DFT results

| Formula | System | Functional | Remark | Initial-state O 1s binding-energy shift (relative to its element's mean in the defect-free film) [eV] | Initial-state O 1s binding-energy shift (relative to the same atom without the defect) [eV] |
|---|---|---|---|---|---|
| am-InGaZnO₄ | O atom (bonded to 2 In and 2 Ga; 3.99 Å from the defect) at an O vacancy holding two H (charge +2; as one H on metal and a hydroxyl; the missing O was bonded to 2 In and 1 Zn; nearest metals In at 2.0 Å, In at 2.3 Å, Zn at 2.7 Å, Ga at 3.4 Å and Ga at 3.6 Å) | r2SCAN | not checked against measurements; a learned potential made the glass; the structure isn't a minimum in HSE06; without the cell's charged background, about 0.2 eV higher per unit of positive charge; with the core hole its sign may differ | 0.57 | -0.03 |